Compound  Symmetry  Case  Theory  Remark  Unit-cell parameter a [angstrom]  Average bond length at the dopant site (4 nearest neighbors) [angstrom]  Volume change per atom [%]
silver tetracyanoborate (AgBC₄N₄)  P-43m, no. 215  nickel replacing silver, site fraction 1/4  r2SCAN meta-GGA  doubtful: the cell's symmetry or starting geometry may have kept it from a lower structure  5.641  1.909  -5.259